{"compound": "AgZrVO5", "space_group": "C2/c", "method": "DFT-r2SCAN", "average QTAIM atomic volume of Ag [Å^3]": 20.4, "average QTAIM atomic volume of Zr [Å^3]": 10.1, "average QTAIM atomic volume of V [Å^3]": 7.5, "average QTAIM atomic volume of O [Å^3]": 15.5}
{"compound": "ScNiPdAl", "space_group": "F-43m", "method": "DFT-r2SCAN", "average QTAIM atomic volume of Sc [Å^3]": 9.8, "average QTAIM atomic volume of Ni [Å^3]": 17.3, "average QTAIM atomic volume of Pd [Å^3]": 22.5, "average QTAIM atomic volume of Al [Å^3]": 9.7}
{"compound": "SrLa5Te6", "space_group": "C2/m, No. 12", "method": "r²SCAN+rVV10", "average QTAIM atomic volume of Sr [Å^3]": 19.7, "average QTAIM atomic volume of La [Å^3]": 25.0, "average QTAIM atomic volume of Te [Å^3]": 44.1}
{"compound": "YHfSbO6", "space_group": "P-31c, No. 163", "method": "DFT-r2SCAN", "average QTAIM atomic volume of Y [Å^3]": 13.0, "average QTAIM atomic volume of Hf [Å^3]": 10.0, "average QTAIM atomic volume of Sb [Å^3]": 8.8, "average QTAIM atomic volume of O [Å^3]": 14.5}
{"compound": "Sc4AgAu2Zn", "space_group": "R-3m, No. 166", "method": "DFT-r2SCAN", "average QTAIM atomic volume of Sc [Å^3]": 11.5, "average QTAIM atomic volume of Ag [Å^3]": 25.0, "average QTAIM atomic volume of Au [Å^3]": 30.5, "average QTAIM atomic volume of Zn [Å^3]": 22.0}
{"compound": "LaNiCu11", "space_group": "C2/m", "method": "DFT-r2SCAN", "average QTAIM atomic volume of La [Å^3]": 19.6, "average QTAIM atomic volume of Ni [Å^3]": 12.4, "average QTAIM atomic volume of Cu [Å^3]": 12.7}
{"compound": "Cm2MoN4", "space_group": "Fddd, No. 70", "method": "DFT-r2SCAN", "⟨V_Bader⟩(Cm) [Å^3]": 18.5, "average QTAIM atomic volume of Mo [Å^3]": 11.7, "average QTAIM atomic volume of N [Å^3]": 15.1}
{"compound": "ScMg", "space_group": "Pmmn, No. 59", "method": "DFT-r2SCAN", "average QTAIM atomic volume of Sc [Å^3]": 21.6, "average QTAIM atomic volume of Mg [Å^3]": 25.6}
{"compound": "Fe3RhPd2", "space_group": "Cmmm, No. 65", "method": "DFT-r2SCAN", "average QTAIM atomic volume of Fe [Å^3]": 10.8, "average QTAIM atomic volume of Rh [Å^3]": 16.4, "average QTAIM atomic volume of Pd [Å^3]": 16.4}
{"compound": "Zr2Cu2Sn", "space_group": "P4/mbm", "method": "DFT-r2SCAN", "average QTAIM atomic volume of Zr [Å^3]": 15.5, "average QTAIM atomic volume of Cu [Å^3]": 17.2, "average QTAIM atomic volume of Sn [Å^3]": 24.9}
{"compound": "La2RuPdN", "space_group": "P4/mmm, No. 123", "method": "DFT-r2SCAN", "average QTAIM atomic volume of La [Å^3]": 21.5, "average QTAIM atomic volume of Ru [Å^3]": 22.2, "average QTAIM atomic volume of Pd [Å^3]": 28.1, "average QTAIM atomic volume of N [Å^3]": 11.1}
{"compound": "EuCo2Si2", "space_group": "I4/mmm, No. 139", "method": "DFT-r2SCAN", "average QTAIM atomic volume of Eu [Å^3]": 17.2, "average QTAIM atomic volume of Co [Å^3]": 13.9, "average QTAIM atomic volume of Si [Å^3]": 15.7}
{"compound": "Mg4SnSe6", "space_group": "Cc, No. 9", "method": "r²SCAN+rVV10", "average QTAIM atomic volume of Mg [Å^3]": 7.1, "average QTAIM atomic volume of Sn [Å^3]": 20.0, "average QTAIM atomic volume of Se [Å^3]": 40.7}
{"compound": "Hg2PaBr5", "space_group": "I4/mmm, No. 139", "method": "r²SCAN+rVV10", "average QTAIM atomic volume of Hg [Å^3]": 37.3, "average QTAIM atomic volume of Pa [Å^3]": 19.7, "average QTAIM atomic volume of Br [Å^3]": 38.6}
{"compound": "Sr2CdRhO6", "space_group": "P21/c, No. 14", "method": "DFT-r2SCAN", "average QTAIM atomic volume of Sr [Å^3]": 16.1, "average QTAIM atomic volume of Cd [Å^3]": 13.4, "average QTAIM atomic volume of Rh [Å^3]": 9.6, "average QTAIM atomic volume of O [Å^3]": 13.2}
{"compound": "Ba4Sr4Cu7CoO24", "space_group": "Cm, No. 8", "method": "DFT-r2SCAN", "average QTAIM atomic volume of Ba [Å^3]": 19.6, "average QTAIM atomic volume of Sr [Å^3]": 15.2, "average QTAIM atomic volume of Cu [Å^3]": 7.3, "average QTAIM atomic volume of Co [Å^3]": 6.6, "average QTAIM atomic volume of O [Å^3]": 11.5}